Simulation summary

## monoclinic Ni₄PtAl in C2/m
r2SCAN results
resistivity–mean free path product along the worst axis: 13.0 ×10⁻¹⁶ Ω m²
spin polarization of the current: 54 %

## tetragonal Sr₂CaLa in P4mm
r2SCAN results
resistivity–mean free path product along the worst axis: 459 ×10⁻¹⁶ Ω m²

## monoclinic Ba₃Pd₂In in P2₁/c
r2SCAN results
resistivity–mean free path product along the worst axis: 65.8 ×10⁻¹⁶ Ω m²

## orthorhombic Mg₂Ag₇Al₂ in Imm2
r2SCAN results
resistivity–mean free path product along the worst axis: 28.1 ×10⁻¹⁶ Ω m²

## monoclinic Ca₃Au₇Ga₄ in C2/m
r2SCAN results
resistivity–mean free path product along the worst axis: 21.7 ×10⁻¹⁶ Ω m²

## orthorhombic Ca₄Al in Ibam
r2SCAN results
resistivity–mean free path product along the worst axis: 30.3 ×10⁻¹⁶ Ω m²
spin polarization of the current: 7 %

## monoclinic Y₃Fe₂Ni₄ in C2/m
r2SCAN results
resistivity–mean free path product along the worst axis: 40.3 ×10⁻¹⁶ Ω m²

## monoclinic La₆Ir₃Te in P2₁/m
r2SCAN results
resistivity–mean free path product along the worst axis: 63.7 ×10⁻¹⁶ Ω m²